Formula	Symmetry	Method	Result
N<sub>4</sub>Te<sub>3</sub>	Fm-3m, no. 225	r2SCAN+rVV10	G 2 GPa; Young's modulus 5 GPa
SrZrGeO<sub>5</sub>	C2/c, no. 15	r2SCAN+rVV10	G 37 GPa; Young's modulus 101 GPa
Rb2LiVSe4	Fddd	GGA-PBE	crystal density 3.48 g/cm^3; energy relative to competing phases -66 meV atom⁻¹; cohesive energy of the solid 3.46 eV per atom
cubic Laves phase YbIr<sub>2</sub>	-	r²SCAN	formation energy per atom -0.7 eV per atom
ZnBe5N4	R3m	r²SCAN	calculated minimum direct energy gap 3.44 eV
Cs3GdI6	R-3c	GGA-PBE	magnetic moment per atom 0.7 Bohr magnetons per atom
KCuPtCl<sub>6</sub>	R3, no. 146	r2SCAN+rVV10	crystal density 4.07 g/cm^3; energy relative to competing phases 101 meV atom⁻¹; cohesive energy of the solid 3.14 eV per atom
Gd211 (BaGd<sub>2</sub>CuO<sub>5</sub>)	P4/mbm, no. 127	GGA-PBE	calculated E<sub>g</sub> 0.8 eV
Eu<sub>2</sub>MgH<sub>6</sub>	P-3m1, no. 164	r²SCAN	crystal density 5.44 g/cm^3; energy relative to competing phases 7 meV atom⁻¹; cohesive energy of the solid 2.78 eV per atom
Cs<sub>2</sub>MnF<sub>3</sub>	C2/m, no. 12	r2SCAN+U	largest local moment 4.07 μ_B; saturation magnetic polarisation J<sub>s</sub> 0.00 T; lowest energy among non-FM spin configurations, referenced to FM -114 meV per magnetic atom
TbCuBe	Imma, no. 74	r²SCAN	V/N 16 Å3/atom
Cs<sub>2</sub>TiSb<sub>2</sub>S<sub>6</sub>	P-3, no. 147	r2SCAN+rVV10	formation energy per atom -1.1 eV per atom
Cs2Hg3Te4	Ibam	GGA-PBE	crystal density 6.19 g/cm^3; energy relative to competing phases -53 meV atom⁻¹; cohesive energy of the solid 1.82 eV per atom
Y<sub>2</sub>ZnMn<sub>2</sub>N<sub>4</sub>	P3m1, no. 156	r2SCAN+rVV10	formation energy per atom -1.0 eV per atom
Li<sub>2</sub>AuSn	F-43m, no. 216	the RPA on formation and cohesion (on PBEsol's orbitals)	RPA cohesive energy 2.84 eV per atom
Na2FeBr4	Cmmm	r2SCAN+U	V/N 28 Å3/atom